Computed values

According to optB88-vdW on rev-vdW-DF2 geometries, an ordered monolayer of the thiol C11H22S (R-SH → RS* + ½ H2, R = undec-10-enyl) on clean Ru(0001) (grafting density 3.97 molecules/nm², 1 per simulation cell) (remark: not checked against measurements; noisy by about 0.05 eV) has a bare-substrate work function of 5.32 eV.

At the optB88-vdW on rev-vdW-DF2 geometries level, an ordered monolayer of the carboxylic acid C13H26O2 (R-COOH → RCOO* + ½ H2, R = dodecyl) on bare Mo(110) (4.77 molecules per nm², 1 per cell) (remark: not checked against measurements; noisy by about 0.05 eV) shows a bare-substrate work function of 4.85 eV.

At the optB88-vdW on rev-vdW-DF2 geometries level, an ordered monolayer of the thiol C11H24S (R-SH → RS* + ½ H2, R = undecyl) on bare Cu(100) (5.26 molecules per nm², 2 per cell) (remark: not checked against measurements; noisy by about 0.05 eV) shows a bare-substrate work function of 4.83 eV.

According to optB88-vdW on rev-vdW-DF2 geometries, an ordered monolayer of the phosphonic acid C8H19O3P (R-PO(OH)2 → RPO3* + H2, R = octyl) on clean W(110) (grafting density 4.04 molecules/nm², 2 per simulation cell) (remark: not checked against measurements; noisy by about 0.05 eV) has a bare-substrate work function of 5.07 eV.

According to optB88-vdW on rev-vdW-DF2 geometries, an ordered monolayer of the carboxylic acid C7H6O2 (R-COOH → RCOO* + ½ H2, R = phenyl) on bare (100)-oriented TiN surface (grafting density 3.74 molecules/nm², 1 per simulation cell) (remark: not checked against measurements; noisy by about 0.05 eV) has a bare-substrate work function of 3.20 eV.

According to optB88-vdW on rev-vdW-DF2 geometries, an ordered monolayer of the thiol C4H10S (R-SH → RS* + ½ H2, R = butyl) on clean Ta(110) (grafting density 4.35 molecules/nm², 1 per simulation cell) (remark: not checked against measurements; noisy by about 0.05 eV) has a bare-substrate work function of 4.99 eV.

At the r²SCAN+rVV10 on rev-vdW-DF2 geometries level, an ordered monolayer of the thiol C2H6S (R-SH → RS* + ½ H2, R = ethyl) on clean Au(111) (grafting density 3.92 molecules/nm², 2 per simulation cell) (remark: not checked against measurements; without the herringbone reconstruction) shows a bare-substrate work function of 5.30 eV.

At the optB88-vdW on rev-vdW-DF2 geometries level, an ordered monolayer of the thiol C12H26S (R-SH → RS* + ½ H2, R = dodecyl) on clean Ag(111) (grafting density 4.63 molecules/nm², 1 per simulation cell) (remark: not checked against measurements; noisy by about 0.05 eV) shows a bare-substrate work function of 4.80 eV.

According to optB88-vdW on rev-vdW-DF2 geometries, an ordered monolayer of the carboxylic acid C9H18O2 (R-COOH → RCOO* + ½ H2, R = octyl) on bare Co(0001) (4.76 molecules per nm², 1 per cell) (remark: not checked against measurements; noisy by about 0.05 eV) has a bare-substrate work function of 5.23 eV.